- CH$_3$O-precovered (7.9 nm⁻²), Si-terminated TaSi$_2$(10$\bar{1}$2) with adsorbed SiH$_2$Cl, 1.53 nm² cell: rev-vdW-DF2 (remark: the surface itself rearranges; the layer rearranges into a lower form than its reference; the layer has a lower arrangement that the search missed; the search may have missed a lower arrangement of the layer; may include a further rebuilding of the surface) net Bader charge on the adsorbate -0.56 e, work function change on adsorption 0.26 eV, highest harmonic wavenumber of the adsorbate 2246 cm-1
- SiH$_3$SiH$_2$SiH$_2$ on Si-terminated tetragonal MoSi$_2$(112) with 6.5 preadsorbed Br atoms per nm², 1.24 nm² cell: rev-vdW-DF2 (remark: the surface itself rearranges; the layer rearranges into a higher form than its reference, and a lower one may exist; the layer has a lower arrangement that the search missed) net Bader charge on the adsorbate 0.14 e, work function change on adsorption -0.27 eV, highest harmonic wavenumber of the adsorbate 2163 cm-1
- C$_2$H$_5$ adsorbed on the (0001) surface of ruthenium precovered with 1.3 cod per nm², 1.59 nm² cell, cod: 1,5-cyclooctadiene: rev-vdW-DF2 net Bader charge on the adsorbate -0.30 e, work function change on adsorption -0.13 eV, highest harmonic wavenumber of the adsorbate 2987 cm-1
- CH2 adsorbed on Rh(111) precovered with 3.0 PF3 per nm², 1.01 nm² cell: rev-vdW-DF2 net Bader charge on the adsorbate -0.23 e, work function change on adsorption -0.18 eV, highest harmonic wavenumber of the adsorbate 2958 cm-1